First-principles data

We ran r²SCAN on L12 YPt3 [Pm-3m] and found that its T_c using a Morel–Anderson pseudopotential μ* of 0.10 is 0.00 K and its T_c using a Morel–Anderson pseudopotential μ* of 0.16 is 0.00 K.
We ran r²SCAN on YAg2In [Fm-3m] and found that its T_c using a Morel–Anderson pseudopotential μ* of 0.10 is 0.29 K and its T_c using a Morel–Anderson pseudopotential μ* of 0.16 is 0.00 K.